Calculated properties

formula; case; functional; remark; reverse barrier referenced to the products adsorbed separately [eV]
CH3CH2I* decomposition to CH3CHI* and H* on the (111) face of iridium carrying 3.1 acetylacetonate groups per square nanometer; 1.61 nm² cell, acac: acetylacetonate; r2SCAN+rVV10//rev-vdW-DF2; "the same calculation in rev-vdW-DF2 missed its lab check on clean surfaces' barriers; the layer rearranges into a higher form than its reference, and a lower one may exist; the layer rearranges into a lower form than its reference; the layer has a lower arrangement that the search missed; the search may have missed a lower arrangement of the layer"; 1.43
decomposition of surface-bound CH3CH2OH to surface-bound CH3CHOH and H on Mo(110) with 8.9 coadsorbed Cl atoms per nm²; surface cell area 1.12 nm²; optB88-vdW//rev-vdW-DF2; "the same calculation in rev-vdW-DF2 missed its lab check on clean surfaces' barriers; the layer rearranges into a higher form than its reference, and a lower one may exist; an adsorbed state may be short-lived; only an estimate, as no saddle converged"; 0.04